| compound | symmetry | functional | result |
|---|---|---|---|
| rubidium lithium bismuth chloride (RbLi2BiCl6) | R-3, #148 | DFT-HSE06 | calculated minimum direct energy gap 4.81 eV; calculated electronic band gap Eg with SOC included 3.87 eV; calculated minimum vertical band gap in the presence of SOC 3.89 eV |
| Ba-Pd-Sn compound BaPd4Sn2 | I4/mcm, #140 | DFT-r2SCAN | occupation n_5p per Sn atom 2.8; centroid of the occupied Sn 5p PDOS (EF = 0) -3.12 eV |
| Cs2SrCuBr6 | P4/mmm | r2SCAN+rVV10 | atomic volume 35 Å³ per atom |
| Fe7(AsO4)6 | P-1, #2 | r2SCAN+U shifted to the HSE06 gap | static index of refraction (electronic only) 1.95; optical permittivity ε_opt 3.82; refractive index at 589 nm 2.01; birefringence Δn at long wavelengths 0.039; Δn at 589 nm 0.069; direct absorption onset at α = 1 μm⁻¹ 2.57 eV |
| YRhIn | P-62m | DFT-r2SCAN | CIE L* 75; a* value -1; yellowness (b*) -5; chroma C* 6 |
| thallium indium iodide (TlInI2) | Amm2, #38 | r2SCAN+rVV10 | average Bader volume of Tl 30.2 Å^3; average Bader volume of In 28.8 Å^3; average Bader volume of I 45.0 Å^3 |
| Y6NiSe3S2 | C2/m, #12 | DFT-r2SCAN | elastic modulus c44 55.7 GPa; elastic modulus c55 58.0 GPa; elastic modulus c66 48.3 GPa; elastic modulus c15 -15.2 GPa; elastic modulus c25 15.6 GPa; elastic modulus c35 -1.1 GPa |
| barium copper gallium germanide (Ba2Cu4GaGe3) | P-4m2, #115 | DFT-r2SCAN | NN Cu–Ge separation 2.51 angstrom; NN Cu–Ga separation 2.54 angstrom; NN Ba–Ge separation 3.37 angstrom |